Computed values

[r2SCAN+rVV10] a bilayer of H-MoSTe (Te-Mo-S from the bottom) on H-MoSTe (S-Mo-Te from the bottom) in AbA AcA stacking, sites lettered from the bottom, anions in capitals (remark: not checked against measurements): energy relative to AbA BaB stacking = 76.56 meV per unit cell, interlayer spacing between the facing atomic planes = 4.235 Å